Calculated properties

N substituting for O near the a-Al2O3/a-In3GaZn2O8 interface, z = 2.4 Å into a-In3GaZn2O8 (z = 0 at interface 1), bonding neighbors: 2 Ga, 1 Zn by r²SCAN (remark: one site in one model; shallow levels aren't counted; includes a wider rearrangement of the stack; a more oxidized form may be more stable; its depth differs with its charge) => thermodynamically stable charge state with E_F at the valence band maximum of amorphous In3GaZn2O8 5 e, q at E_F = E_CBM of amorphous In3GaZn2O8 0.00 e
N substituting for O near the a-HfO2/a-In3GaZn2O8 interface, z = 2.6 Å into a-In3GaZn2O8 (z = 0 at interface 1), bonding neighbors: 3 In, 1 Zn by HSE06 (remark: one site in one model; shallow levels aren't counted; includes a wider rearrangement of the stack; a more oxidized form may be more stable; its depth differs with its charge) => thermodynamically stable charge state with E_F at the valence band maximum of amorphous In3GaZn2O8 5 e, q at E_F = E_CBM of amorphous In3GaZn2O8 -1 e